compound  symmetry  case  functional  remark  result
ZnF₂(s)  P42/mnm  etch reaction ZnF2(s) + HBr(g) → ZnFBr(g) + HF(g)  ωB97M-V//r2SCAN+rVV10  only r2SCAN+rVV10 has a lab check's verdict  overall reaction energy per atom removed 1.86 eV
unsaturated Ga bond with As_2O back-bonds near the interface of Al₂O₃ on cation-terminated In₀.₅Ga₀.₅As(001)  -  0.5 Å into the In0.5Ga0.5As from interface 1, the upper cation-terminated (001) face of In0.5Ga0.5As against Al2O3, total charge +1, reaction: Ga-H → bare Ga + H in a nearby bond  DFT-HSE06  one path at one site in one model; the bonds that change differ from those named; a higher saddle may be missing; not checked against measurements  reverse barrier 0.97 eV
HfO₂ with an interfacial layer of SiO₂ on Si₀.₇₅Ge₀.₂₅(001) strained to match silicon  -  interstitial H (charge -1; 1.4 Å into the amorphous SiO2 from the Si0.75Ge0.25/SiO2 interface at the channel's upper face; nearest its centre are H at 0.0 Å, Si at 1.5 Å and O at 2.4 Å) in a stack  PBEsol on HSE06 geometries  atoms' shifts narrowly missed their lab check; one small model of the interface; the alloy is an ordered stand-in  initial-state Si 2p binding-energy shift caused by the defect (one atom 1.5 Å from the defect's centre) -0.50 eV; initial-state O 1s binding-energy shift caused by the defect (one atom 2.4 Å from the defect's centre) -0.35 eV; initial-state O 1s binding-energy shift caused by the defect (one atom 2.5 Å from the defect's centre) -0.36 eV; initial-state Ge 2p binding-energy shift caused by the defect (one atom 3.0 Å from the defect's centre) -0.31 eV; initial-state Si 2p binding-energy shift caused by the defect (one atom 3.0 Å from the defect's centre) -0.44 eV; initial-state O 1s binding-energy shift caused by the defect (one atom 3.2 Å from the defect's centre) 0.02 eV
amorphous In2O3  -  O atom (bonded to 4 In at 2.18 to 2.31 Å) (the higher in coupling of 2 such), defect-free, quenched sample 4  r2SCAN with semicore states  such values missed their lab check; a learned potential made the glass  quadrupole coupling C_Q of ¹⁷O 2.93 MHz
gaseous V(NEtMe)  -  name: (ethylmethylamido)vanadium  binary-encounter-Bethe (BEB) theory on Hartree-Fock orbitals with an ωB97M-V threshold  not checked against measurements; Hartree-Fock's electronic state may differ from DFT's  total electron-impact ionization cross section at 8 eV 0.739 Å²; total electron-impact ionization cross section at 10 eV 1.55 Å²; total electron-impact ionization cross section at 12 eV 2.36 Å²; total electron-impact ionization cross section at 15 eV 3.83 Å²; total electron-impact ionization cross section at 20 eV 6.79 Å²; total electron-impact ionization cross section at 30 eV 10.9 Å²
am-SiO₂ with a surface concentration of 4.1 Si-CH₃ moieties per nm²  -  O atom (in a molecule with no bond to the surface; bonded to H and C; donating an H bond to O) of intact adsorbed CF3COOH, coverage 0.69 per nm²  HSE06 ΔSCF on r2SCAN+rVV10 geometries  not checked against measurements; one small patch, and a learned potential made the glass  core-level O 1s binding-energy shift (relative to O bonded to H and C in gaseous CF3COOH) -2.14 eV
adsorbed copper cluster of 4 atoms on single-layer WS₂  -  lowest form found, unreacted with the surface  DFT-PBEsol  the same calculation in r2SCAN+rVV10 missed its lab check  binding energy per atom against isolated adatoms (positive if bound) 0.80 eV; energy to detach one atom as an isolated adatom 1.34 eV; energy per atom relative to the bulk metal 1.76 eV; binding energy per atom against free atoms (positive if bound) 2.32 eV; energy to split into adsorbed clusters of 2 and 2 atoms 1.45 eV
gas-phase reaction PbBr3 → PbBr2 + Br  -  -  ωB97M-V//PBE0-D3(BJ)  -  bond dissociation enthalpy at 298 K 71.5 kJ/mol; Gibbs energy of reaction at 298 K and 1 bar 35 kJ/mol; Gibbs energy of reaction at 500 K and 1 bar 9 kJ/mol; Gibbs energy of reaction at 700 K and 1 bar -18 kJ/mol
natively oxidized Cu (modeled by Cu₂O(100), 5.6 μ-OH/nm²) vs SiOCH (modeled by methylated a-SiO₂, 2.8 Si-CH₃/nm², 1.4 OH/nm²)  -  initial uptake of bis(ethylcyclopentadienyl)ruthenium after the inhibitor butylphosphonic acid (100 Pa; a layer with a one-molecule gap in each cell wherever it stays, which leaves SiOCH with none), precursor at 10 Pa  transition-state theory on optB88-vdW//r2SCAN+rVV10 (no better than guessing on published processes)  r2SCAN+rVV10 missed its lab check on sticking probabilities; first steps on ideal surfaces, not a film's selectivity; one patch of a glass that a learned potential made; the slab may have a lower form; this approach missed its lab check on selectivity; uptake on SiOCH may be too high; uptake on oxidised Cu is rough  log10 of the uptake rate on oxidised Cu over that on SiOCH (250 °C) -13.9; log10 of the uptake rate on oxidised Cu over that on SiOCH (350 °C) -12.4
H⁻ + MoHCl₂⁺ ion-pair channel of gas-phase MoH₂Cl₂ under electron impact  -  -  ωB97M-V//ωB97X-D3(BJ)  not checked against measurements  thermochemical threshold energy at 0 K 10.55 eV
diamond cubic Si  Fd-3m  Ge on Si's site next to N on Si's site, charge -1, C3v symmetry  DFT-r2SCAN  -  mean distance from N to 3 Si neighbours (for the defect's N, 64-site cell, one k-point) 1.837 Å; net spin moment 0 μB
gaseous AlH2(hmds)  -  name: (bis(trimethylsilyl)amido)dihydridoaluminium  ωB97X-D3(BJ)  -  Al-H distance (center to ligand) 1.584 Å; Al-N distance 1.784 Å; H-Al-H angle 120 degrees; H-Al-N angle 120 degrees
amorphous In-Zn mixed oxide with a molar In-to-Zn ratio of 1:1  -  Zn atom (neighbours O at 1.89, 1.97, 2.07 and 2.10 Å; H at 1.76 Å; nearest metal In at 3.00 Å; 1.76 Å from the defect) at interstitial H (charge 0; as H on metal; nearest metals Zn at 1.8 Å, Zn at 1.8 Å, In at 2.9 Å, In at 3.0 Å and Zn at 3.2 Å)  HSE06 on r2SCAN geometries  a learned potential made the glass; the structure isn't a minimum in HSE06; this form is never the stable one in HSE06  net s spin on the atom (in its PAW sphere) -0.006 electrons; net p spin on the atom (in its PAW sphere) 0.007 electrons; net d spin on the atom (in its PAW sphere) 0.063 electrons
Ru (ruthenium)  P6₃/mmc  O interstitial at a prismatic ⟨a⟩ edge dislocation, Burgers vector 1/3⟨11-20⟩, line along [0001], glide plane (1-100), one defect per 8.5 Å of line  DFT-PBEsol  -  distance from O to its nearest atom (at the core) 1.98 Å; Löwdin charge of O (at the core) -0.60 e; distance of its best site from the core's centre 1.6 Å; excess Voronoi volume of its best site in the clean core 10.6 %
P on S's site in free-standing monolayer WSSe (Janus 2H)  -  -  DFT-HSE06  such values missed their lab check  transition level above valence band (0/-1) 0.76 eV; transition level below conduction band (0/-1) 1.48 eV; transition level relative to the vacuum level (0/-1) -5.05 eV
amorphous GaF3  -  reaction Ga(acac)2* + F* + Hacac(g) → Ga(acac)3* + HF(g) at a top Ga atom (originally bonded to 5 F), 1.39 nm² cell  ωB97M-V//r2SCAN+rVV10  not checked against measurements; a state may be metastable; crowded by its periodic images; one site of one small amorphous model  reaction energy of the ligand's uptake 0.02 eV
isolated neutral Ni–Mo atom pair  -  lowest electronic state found, relative to the separate atoms  scalar-relativistic PBE0  not checked against measurements  interaction energy (2 Å apart) -0.446 eV; interaction energy (2.2 Å apart) -1.168 eV
bare cobalt(0001)  -  reaction [C2H5O]* + Hf(NMe2)4 → NMe2* + [C2H5O]Hf(NMe2)3 (Hf(NMe2)4 = tetrakis(dimethylamido)hafnium) at a full inhibitor layer of ethanol (bound by EtOH → C2H5O* + ½ H2; 5.4 per nm²), 1.47 nm² cell  r2SCAN+rVV10  not checked against measurements  reaction energy (from the separated reactants to the adsorbed products) -0.41 eV
the gas-phase reaction HfCl4 + SiH3OSiOSiH3 → Hf(SiCl(OSiH3)2)Cl3  -  second reactant: a molecular model of a twofold Si, which is a silylene; surface modeled: silica  ωB97M-V//ωB97X-D3(BJ)  not checked against measurements  transition-state enthalpy at 298 K (relative to the separated reactants, singlet path, step 2 of 2) -30.2 kJ/mol
hydroxylated alpha-Al₂O₃ (0001) carrying 15.3 × 10¹⁴ bridging OH/cm²  -  band of the bend of OH bonded to two Al (mixed with the rock of CH3 bonded to Si; the 2nd highest in wavenumber of 3 such; 2 modes per cell) at the reacting site after the step O-H* + SiMe3Cl → O-SiMe3* + HCl, 1.4 nm² cell  DFT-PBEsol  not checked against measurements; the product may have lower forms  infrared intensity (per cell, field normal to the surface) 38 km/mol
Mo(110)-(2×1) with 0.5 ML of O in threefold hollow sites  -  surface Mo atom (bonded to O and 10 Mo, and to N of the adsorbate; 1.1 Å below the adsorbate-free surface's top heavy atom; Mo-O 2.03 Å, Mo-Mo 2.64 to 3.18 Å, Mo-adsorbate N 2.00 Å) beside intact adsorbed NO, coverage 0.89 per nm²  r2SCAN on r2SCAN+rVV10 geometries  a bond of the surface opens  Bader charge of Mo (ground state) 0.67 e; Bader charge of Mo (with the core hole, counting its charge) 0.19 e
adsorbate-free TiN(100) paired with non-crystalline SiO₂ bearing 4.1 OH per square nanometre  -  initial uptake of MoCl5 after the inhibitor pivalic acid (100 Pa; a layer with a one-molecule gap in each cell wherever it stays), precursor at 10 Pa  transition-state theory on r2SCAN+rVV10 (no better than guessing on published processes)  this method missed its lab check on sticking probabilities; first steps on ideal surfaces, not a film's selectivity; one patch of a glass that a learned potential made; the slab has a lower form; this approach missed its lab check on selectivity; uptake on TiN(100) is rough  log10 of the uptake rate on TiN(100) over that on SiO2 (250 °C) 4.9
amorphous InGaZnO_x (In/Ga/Zn molar ratio 1/3/6)  -  Zn atom (bonded to 5 O; 3.02 Å from the defect) at an O vacancy holding one H (charge -1; as H on metal; the missing O was bonded to 1 In, 2 Ga and 1 Zn; nearest metals Ga at 1.7 Å, Ga at 1.7 Å, Zn at 1.9 Å, In at 2.6 Å and Ga at 3.2 Å)  HSE06 on r2SCAN geometries  such values missed their lab check; a learned potential made the glass; metals trap two of the electrons, and in HSE06 such forms are almost never as stable as charge +1  quadrupole coupling C_Q of ⁶⁷Zn 23.8 MHz
cubic dysprosium oxide  -  P at an interstitial site (Pᵢ)  DD-RSH-CAM  -  distance from the P atom to its nearest neighbour, O (charge +5) 1.52 Å; distance from the P atom to its nearest neighbour, O (charge +3) 1.59 Å; distance from the P atom to its nearest neighbour, O (charge +1) 1.64 Å; distance from the P atom to its nearest neighbour, O (charge -1) 1.90 Å; distance from the P atom to its nearest neighbour, Dy (charge -3) 2.47 Å
bare monoclinic ZrO2(-111)  -  surface Zr atom (bonded to H and 6 O; 1.3 Å below the adsorbate-free surface's top heavy atom) beside reacted SiHMe3 (split into C3H9Si (on O) and H (on Zr)), coverage 0.75 per nm²  r2SCAN ΔSCF on r2SCAN+rVV10 geometries  its lab check passed, but had no case like this; its calibration, in a metal, may not carry over; other products may be lower; less sure for a transition metal in a compound  core-level Zr 3d5/2 binding energy (from the vacuum level of the adsorbate-free surface, calibrated to one measured line) 186.42 eV
the aqueous conversion of [TiO(NH3)(H2O)4]²⁺ (octahedral, singlet) to [Ti(NH3)(OH)2(H2O)3]²⁺ (octahedral, singlet)  -  balanced by liquid water  ωB97M-V/SMD//B3LYP-D4 with 12 explicit outer waters and a learned potential's vibrations  not checked against measurements; unsure by about 10 kJ/mol  standard Gibbs energy change at 25 °C 9.0 kJ/mol
a-Si₃N₄ with 4.3 NH₂/nm² and 4.3 NH/nm²  -  reaction MoO2Br2 → MoO2Br2* (in which the surface's Si-N bond parts), 1.16 nm² cell  HSE06-D3(BJ)//r2SCAN+rVV10  not checked against measurements; its edge-sharing tetrahedra may be unusually reactive; one patch of a glass that a learned potential made; the slab has a lower form  reaction energy (from the separated reactants to the adsorbed products, with the surface annealed) -1.63 eV
layer-doped Pca21 ZrO₂ (Y cation fraction 6.25%, adjacent cation planes parallel to the ab plane filled in succession, charge compensated by vacancies on 1.56% of the O sublattice)  -  stress-free, Zr30Y2O63 cell, single domain, axis 1 the long one and 3 along the polarization as counted from fluorite  r2SCAN+rVV10  not checked against measurements  elastic constant C44 75 GPa; elastic constant C55 72 GPa; elastic constant C66 104 GPa
wurtzite Al₀.₈₃Sc₀.₁₇N doped with 12.5% Gd on the cation sites  -  stress-free, one quasi-random Al34Sc8Gd6N48 cell  r2SCAN+rVV10  -  effective coordination number of Al 3.9; mean bond length of Al 1.912 Å; effective coordination number of Gd 4.1; mean bond length of Gd 2.236 Å; effective coordination number of Sc 3.9; mean bond length of Sc 2.081 Å
amorphous Ga-Zn mixed oxide with a molar Ga-to-Zn ratio of 1:5  -  O atom (neighbours Zn at 1.96 Å (which has 4 O), Zn at 2.01 Å (4 O), Zn at 2.06 Å (4 O), Zn at 2.08 Å (4 O); 2.47 Å from the defect) with the most spin in its sphere at interstitial H (charge 0; as H on metal; nearest metals Zn at 1.7 Å, Zn at 1.8 Å, Zn at 3.0 Å, Zn at 3.2 Å and Zn at 3.3 Å)  DFT-r2SCAN  a learned potential made the glass; this form is never the stable one in HSE06  net s spin on the atom (in its PAW sphere) 0.004 electrons; net p spin on the atom (in its PAW sphere) 0.159 electrons
MoSi2  I4/mmm  free-standing 0.78 nm thick (001) film, 6 atomic layers, both faces Si-terminated and cut 1.29 Å above the next Mo layer, 300 K, current along [110]  RPBE on rescaled r2SCAN geometries  not checked against measurements; very sensitive to the Fermi level  ballistic conductance per width 3.51 G₀/nm; ballistic conductance per cross-sectional area 0.345 ×10¹⁵ S/m²; ratio to the bulk's ballistic conductance per area 2.98; ratio to the bulk's conductivity (at the same constant relaxation time) 2.29
gaseous IrCp(CO)(SMe2)⁺  -  doublet, cation of: carbonyl(cyclopentadienyl)(dimethyl sulfide)iridium  ωB97X-D3(BJ)  -  zero-point energy 4.707 eV